Calculated properties

Formula; Space group; System; Theory; Remark; Substitution energy [eV]
CaPd4Al6; P-6m2; nickel at the palladium position (9-fold site), 1 out of 12; WC; doubtful: it includes the strain energy of another functional's geometry; 0.24
SrRhCoSi2; I-4m2; germanium at the silicon position, 1 out of 10; rVV10; doubtful: it includes the strain energy of another functional's geometry; 0.28
Cd2Hg4Se3Te3; Cm; indium at the mercury position (next to 2 Se and 2 Te), 1 out of 12; r2SCAN; doubtful; -0.43
NaCoNi2O6; C2/m; chlorine at the oxygen position (site 1 of 2), 1 out of 30; PBEsol; -; 1.29
Ca2Ir5B4; Fmmm; copper at the iridium position (site 3 of 3), 1 out of 15; PET-OMat-S (machine-learned potential); -; 1.92
RbAuZnS2; C2/m; selenium at the sulfur position, 1 out of 12; HSE06; doubtful: it includes the strain energy of another functional's geometry; 0.10
zinc-blende CdTe; F-43m; Ni substituting for Cd, 1 in 16; SevenNet-l3i5 (machine-learned potential); -; 1.26
Mo3ReS6Te2; P1; iodine at the sulfur position (site 6 of 6), 1 out of 12; r2SCAN+D3(BJ); -; 1.53